Computed values

- TiN(001)/a-HfO2/TiN(001) (+5.2 O/nm²), Hf atom (bonded to 7 O at 2.02 to 2.54 Å; 3.4 Å into the amorphous HfO2 from the electrode's outer plane) in a stack: r2SCAN ΔSCF (remark: atoms' shifts narrowly missed their lab check; one small model of the interface; the stack has a lower, rebuilt form; the oxide's binding energies are probably too high) Hf 4f XPS binding energy difference (solid vs. Fermi level minus gas-phase HfF4 vs. vacuum level) -8.72 eV
- amorphous HfO2 MIM capacitor with W(110) electrodes, mean line of the regular Hf atoms 3 to 5.5 Å from the metal in the amorphous HfO2 in a stack: r2SCAN ΔSCF (remark: one small model of the interface; the stack has a lower, rebuilt form; the oxide's binding energies are probably too high) Hf 4f XPS binding energy difference (solid vs. Fermi level minus gas-phase HfF4 vs. vacuum level) -8.48 eV